First-principles data

Q: What does B2GP-PLYP-D3(BJ)//ωB97X-D3(BJ) give for gaseous CoCl3 (name: cobalt trichloride) (remark: not checked against measurements; not a one-electron transition, so may not be a spectrum's first strong band)?
A: The anion vertical detachment energy is 4.96 eV.

Task: estimate the r2SCAN-D4//ωB97X-D3(BJ) result for gaseous Et2S2 (name: diethyl disulfide) (remark: not checked against measurements).
Answer: anion vertical detachment energy 1.88 eV

Q: What does B2GP-PLYP-D3(BJ)//ωB97X-D3(BJ) give for gaseous HfCpH (name: (cyclopentadienyl)hydridohafnium) (remark: not checked against measurements; spin-contaminated)?
A: The anion vertical detachment energy is 0.30 eV.

Q: What does ωB97M-V//ωB97X-D3(BJ) give for gaseous 4-NCC6H4NH2 (name: 4-aminobenzonitrile) (remark: not checked against measurements; more diffuse functions might bind the anion more; the ion is at best metastable)?
A: The anion vertical detachment energy is 0.17 eV.

Task: estimate the CCSD(T)//ωB97X-D3(BJ) result for gaseous IrI (name: iridium monoiodide) (remark: not checked against measurements; a ground state's spin is unsure; probably a little low, as the bonds to iodine come out too short).
Answer: anion vertical detachment energy 2.20 eV

Task: estimate the ωB97M-V//ωB97X-D3(BJ) result for gaseous CoH(chd) (name: (1,3-cyclohexadiene)hydridocobalt) (remark: not checked against measurements; a ground state's spin is unsure; spin-contaminated).
Answer: anion vertical detachment energy 1.16 eV

Task: estimate the ωB97M-V//ωB97X-D3(BJ) result for gaseous Ir(OH)3 (name: trihydroxoiridium) (remark: not checked against measurements; spin-contaminated).
Answer: anion vertical detachment energy 2.32 eV

Task: estimate the ωB97M-V//ωB97X-D3(BJ) result for gaseous WS2 (name: tungsten disulfide) (remark: not checked against measurements).
Answer: anion vertical detachment energy 3.08 eV

Task: estimate the CCSD(T)//ωB97X-D3(BJ) result for gaseous BCl(PH3) (name: chloro(phosphine)boron) (remark: not checked against measurements).
Answer: anion vertical detachment energy (the anion is rearranged) 0.77 eV

Task: estimate the PBE0-D3(BJ)//ωB97X-D3(BJ) result for gaseous SiH2F2 (name: difluorosilane) (remark: not checked against measurements; the ion is at best metastable).
Answer: anion vertical detachment energy 1.64 eV

Task: estimate the ωB97M-V//ωB97X-D3(BJ) result for gaseous Hf(CF3)(OMe)3 (name: trimethoxo(trifluoromethyl)hafnium) (remark: not checked against measurements; the ion is at best metastable).
Answer: anion vertical detachment energy 1.38 eV

Task: estimate the r2SCAN-D4//ωB97X-D3(BJ) result for gaseous Mo(O)EtCl (name: chloro(ethyl)oxomolybdenum) (remark: not checked against measurements).
Answer: anion vertical detachment energy (the anion is rearranged) 2.27 eV

Q: What does PBE0-D3(BJ)//ωB97X-D3(BJ) give for gaseous W(CO)(N2) (name: carbonyl(dinitrogen)tungsten) (remark: not checked against measurements)?
A: The anion vertical detachment energy is 1.51 eV.

Q: What does ωB97M-V//ωB97X-D3(BJ) give for gaseous W(PH3) (name: (phosphine)tungsten) (remark: not checked against measurements)?
A: The anion vertical detachment energy (the anion is rearranged) is 1.45 eV.

Q: What does B2GP-PLYP-D3(BJ)//ωB97X-D3(BJ) give for gaseous nPr (name: propyl radical) (remark: not checked against measurements; the ion is at best metastable)?
A: The anion vertical detachment energy is 0.21 eV.

Task: estimate the B2GP-PLYP-D3(BJ)//ωB97X-D3(BJ) result for gaseous 1-C4F8 (name: octafluoro-1-butene) (remark: not checked against measurements).
Answer: anion vertical detachment energy 2.11 eV